Simulation summary

B2GP-PLYP-D3(BJ)//ωB97X-D3(BJ) run on gas-phase ion-pair formation e⁻ + Mo(EtCp)2H2 → Mo(EtCp)2H⁺ + H⁻ + e⁻ (remark: not checked against measurements; a ground state's spin is unsure) finished: thermochemical threshold energy at 0 K = 8.24 eV
PBE0-D3(BJ)//ωB97X-D3(BJ) run on gas-phase ion-pair formation e⁻ + AlMe2(OSiH3) → AlMe(OSiH3)⁺ + CH3⁻ + e⁻ (remark: not checked against measurements) finished: thermochemical threshold energy at 0 K = 10.08 eV
CCSD(T)//ωB97X-D3(BJ) run on the gas-phase dissociative ionization e⁻ + SbH2Cl → SbH2 + Cl⁺ + 2 e⁻ (remark: not checked against measurements) finished: thermochemical threshold energy at 0 K = 16.08 eV
ωB97M-V//ωB97X-D3(BJ) run on the gas-phase ion-pair formation e⁻ + MoF5(NH2) → MoF5⁻ + NH2⁺ + e⁻ (remark: not checked against measurements) finished: thermochemical threshold energy at 0 K = 9.77 eV
B2GP-PLYP-D3(BJ)//ωB97X-D3(BJ) run on the gas-phase dissociative ionization e⁻ + SnCl2I → SnClI⁺ + Cl + 2 e⁻ (remark: not checked against measurements) finished: thermochemical threshold energy at 0 K = 11.07 eV
r2SCAN-D4//ωB97X-D3(BJ) run on dissociative electron capture by TiS to give Ti + S⁻ in the gas phase (remark: not checked against measurements; a ground state's spin is unsure) finished: thermochemical threshold energy at 0 K = 3.41 eV
B2GP-PLYP-D3(BJ)//ωB97X-D3(BJ) run on gas-phase ion-pair formation e⁻ + SiCpH → SiCp⁺ + H⁻ + e⁻ (remark: not checked against measurements) finished: thermochemical threshold energy at 0 K = 7.49 eV
B2GP-PLYP-D3(BJ)//ωB97X-D3(BJ) run on electron-impact cracking of RhOCl gas to RhCl⁺ + O + 2e⁻ (remark: not checked against measurements) finished: thermochemical threshold energy at 0 K = 13.09 eV
r2SCAN-D4//ωB97X-D3(BJ) run on gas-phase dissociative ionization e⁻ + TeMe(SMe) → TeMe⁺ + SMe + 2 e⁻ (remark: not checked against measurements) finished: thermochemical threshold energy at 0 K = 10.40 eV
r2SCAN-D4//ωB97X-D3(BJ) run on the gas-phase dissociative electron attachment e⁻ + BFCl → BCl⁻ + F (remark: not checked against measurements) finished: thermochemical threshold energy at 0 K = 5.58 eV
ωB97M-V//ωB97X-D3(BJ) run on loss of F⁻ from CHF2CF2 on gas-phase electron attachment to leave neutral CHF2CF, parent molecule: 1,1,2,2-tetrafluoroethyl radical (remark: not checked against measurements) finished: thermochemical threshold energy at 0 K = 1.38 eV
r2SCAN-D4//ωB97X-D3(BJ) run on EI fragmentation BeI + e⁻ → I⁺ + Be + 2e⁻ in the gas phase (remark: not checked against measurements) finished: thermochemical threshold energy at 0 K = 13.11 eV
B2GP-PLYP-D3(BJ)//ωB97X-D3(BJ) run on gas-phase dissociative ionization e⁻ + i-C3F7CN → CF3CF(CF2)CN + F⁺ + 2 e⁻, parent molecule: heptafluoroisobutyronitrile (remark: this method's mean absolute error is over its lab check's limit) finished: thermochemical threshold energy at 0 K = 22.54 eV
B2GP-PLYP-D3(BJ)//ωB97X-D3(BJ) run on electron-induced dipolar dissociation of gaseous ZrCl3(OAc) into ZrCl3⁺ and OAc⁻ (remark: not checked against measurements) finished: thermochemical threshold energy at 0 K = 10.04 eV
PBE0-D3(BJ)//ωB97X-D3(BJ) run on the gas-phase dissociative electron attachment e⁻ + CoHF → CoF + H⁻ (remark: not checked against measurements; a ground state's spin is unsure) finished: thermochemical threshold energy at 0 K = 2.31 eV
ωB97M-V//ωB97X-D3(BJ) run on gas-phase dissociative ionization e⁻ + MoCl2(OEt) → MoCl2⁺ + OEt + 2 e⁻ (remark: not checked against measurements; a structure keeps a stray imaginary mode) finished: thermochemical threshold energy at 0 K = 12.50 eV